Compound & Space group & System & Theory & Result & measured \\
\hline
Mn$_2$SiO$_4$ & Cmcm & - & r2SCAN meta-GGA & maximum local moment m$_{max}$ 3.98 μ_B; saturation magnetisation μ_0M_s 0.00 T; energy gain of the FM state over the most stable alternative spin configuration -72.4 meV per magnetic atom & Mn2SiO4 (tephroite, Pnma): ordered moment 4.33 μB (single crystal, for Mn, 20 K, M2 site, antiferromagnetic component, in applied magnetic field, polarized neutron diffraction) \\
MnBr & R$\bar{3}$m & transition: Néel & PBE force theorem, Monte Carlo & Néel temperature from the magnetic force theorem 432 K & - \\
LaPd$_5$Au$_2$ & P4/mmm & - & r²SCAN+rVV10 & formation energy per atom -0.43 eV per atom & - \\
LiHgReO$_4$ & F$\bar{4}$3m & - & HSE06 hybrid DFT & calculated minimum direct band gap 3.49 eV & - \\
SrLuMgInSe5 & Cmc21 & - & r²SCAN+rVV10 & net spin moment 0.00 Bohr magnetons per atom & - \\
NaTl3Se4 & I422 & - & DD-RSH-CAM with spin-orbit coupling & calculated band-gap energy 1.67 eV & - \\
MoKrI$_3$ & P6$_3$/mmc & - & r²SCAN+rVV10 & formation energy per atom -0.32 eV per atom & - \\
LuZnSn & P6$_3$/mmc & - & r2SCAN meta-GGA & formation energy per atom -0.55 eV per atom & - \\
Ca$_2$CdSb$_2$ & Cmc2$_1$ & - & r²SCAN+rVV10 & K$_0$ 38 GPa & - \\
HgNiMnO$_4$ & Imma & - & DFT (PBE) & net spin moment 0.14 Bohr magnetons per atom & - \\
Hg$_{11}$Ga$_4$P$_4$Cl$_{16}$ & C2/m & - & HSE06 hybrid DFT & calculated minimum direct band gap 3.04 eV & - \\
ilmenite-type MnVO$_3$ & P$\bar{1}$ & - & r²SCAN+U & saturation magnetisation μ_0M_s 0.00 T; energy gain of the FM state over the most stable alternative spin configuration -6.8 meV per magnetic atom & - \\